Computed values

compound, symmetry, case, method, result
AlAs, F-43m, "Mg on Al's site at the Al core of the 30° Shockley partial, Burgers vector 1/6⟨112⟩, line along ⟨110⟩, glide plane (111), core structure: glide set, with its core atoms paired along the line, one defect per 16.1 Å of line", DFT (r2SCAN), "nearest-neighbor distance of Mg at the dislocation core, charge state +1 2.49 angstrom; Löwdin Q(Mg), core site, charge state +1 1.43 e; distance r from the core center, most stable site, charge state +1 0.6 angstrom; ΔV/V (Voronoi) of its most favorable site in the clean core (q = +1) 1.9 %"
AlN, P63mc, "interstitial Mg at the perfect basal screw dislocation, Burgers vector 1/3⟨11-20⟩, line along ⟨11-20⟩, core structure: shuffle set, in the middle of a six-membered ring, one defect per 12.4 Å of line", DFT (r2SCAN), "nearest-neighbor distance of Mg in bulk, q = +2 2.00 angstrom; q_Löwdin(Mg), bulk, defect charge +2 1.74 e"